Calculated properties

We ran r²SCAN on orthorhombic K1 O6 Pb2 Sc1 (space group Amm2) and found that its lattice constant a is 8.438 Å, its lattice constant b is 5.890 Å, its lattice constant c is 6.150 Å, its density is 6.459 g/cm³ and its mean distance to the nearest neighbour is 2.169 Å.
When tetragonal WSi2 (space group I4/mmm) (-3.6% biaxial (001) strain at constant perpendicular cell length) is calculated with GGA-PBE, the density of states within about 0.2 eV of the Fermi level is 0.102 states/eV per atom, the energy relative to the unstrained cell is 65.90 meV/atom and the mean in-plane stress, positive in tension is -23.37 GPa.
When WC-type MoP is calculated with GGA-PBEsol, the lowest optical phonon at the zone centre (negative if imaginary) is 410.0 cm⁻¹.
We ran r²SCAN on monoclinic Ir2 Pt1 Si4 Ti1 (space group Pm) (uniaxial strain ε = -1% along [010]) and found that its volume is 15.2 Å³ per atom.